surface reaction HCHO(ads) → HCO(ads) + H(ads) on Ru(0001) precovered with 1.9 ethylcyclopentadienyl groups per nm², in-plane cell area 1.59 nm² | rev-vdW-DF2 (remark: this method missed its lab check on clean surfaces' barriers; any barrier to entering the layer is left out) | energy of the activated complex relative to the reactant in the gas phase: -1.29 eV